According to LDA (VWN), TiMoRu6 (P-6m2) has a DOS near EF (about ±0.2 eV) of 1.258 states/eV per atom.

According to DFT (PBE), C54 TiSi2 (at 8 GPa) has a DOS near EF (about ±0.2 eV) of 0.351 states/eV per atom.

According to revPBE, TiNbGe2Si2 (C2) ((100) biaxial strain, ε∥ = +1.6%, ε⊥ = 0) has a DOS near EF (about ±0.2 eV) of 0.317 states/eV per atom.

According to SCAN, MnCdO2 (P4/mmm) (on the lattice of MgCdO2) has a DOS near EF (about ±0.2 eV) of 0.052 states/eV per atom, a spin polarisation of the electronic states near the Fermi level of 87.69 % and a maximum site-projected spin moment of 4.570 Bohr magnetons.

At the DFT (PBEsol) level, a freestanding sheet of SbI2 shows a DOS near EF (about ±0.2 eV) of 0.449 states/eV per atom.

According to DFT (PBE), Ta2NbGe3Si3 (C2) has a DOS near EF (about ±0.2 eV) of 0.368 states/eV per atom.

According to DFT (PBEsol), VWN2 (R-3m) (at 5 GPa) (remark: doubtful) has a DOS near EF (about ±0.2 eV) of 0.734 states/eV per atom and an average Fermi velocity of 3.850 10⁵ m/s.

According to DFT (PBE), Sr2NbTiO6 (I4/m) has a DOS near EF (about ±0.2 eV) of 0.221 states/eV per atom.

According to DFT (PBEsol), D022 TaGa3 (+1% biaxial strain parallel to (001)) has a DOS near EF (about ±0.2 eV) of 0.208 states/eV per atom, a strain energy Es of 3.195 meV atom⁻¹ and a mean in-plane stress σ∥ (positive = tensile) of 3.188 GPa.

According to WC, HfWN2 (P-6m2) (-0.8% [0001] uniaxial strain) has a DOS near EF (about ±0.2 eV) of 0.329 states/eV per atom.

At the BLYP level, Co6PtNi (P-6m2) (ε = +2% along [11-20], all other strain components zero) shows a DOS near EF (about ±0.2 eV) of 0.697 states/eV per atom, a spin polarisation of the electronic states near the Fermi level of -53.05 % and a maximum site-projected spin moment of 1.678 Bohr magnetons.

According to PW91, PtNiGeSi (Pmn2_1) has a DOS near EF (about ±0.2 eV) of 0.311 states/eV per atom.

According to PBE+D3(BJ), SbTaH8 (Pmmm) has a DOS near EF (about ±0.2 eV) of 0.248 states/eV per atom.

At the LDA (VWN) level, a freestanding sheet of NaGaSe2 (in the InGaSe2 lattice) shows a DOS near EF (about ±0.2 eV) of 1.239 states/eV per atom.

According to DFT (r2SCAN), TiHfCN (R3m) has a DOS near EF (about ±0.2 eV) of 0.292 states/eV per atom and an average Fermi velocity of 6.816 10⁵ m/s.

According to revPBE, NbAg (P4/nmm) has a DOS near EF (about ±0.2 eV) of 0.796 states/eV per atom and an average Fermi velocity of 4.008 10⁵ m/s.